Computed values

WC gives LaY5Nb2O14 (C2/m) (remark: doubtful: it includes the strain energy of another functional's geometry) a formation energy referenced to the Cmcm phases of La3NbO7 and Y3NbO7 of -17.68 meV/atom.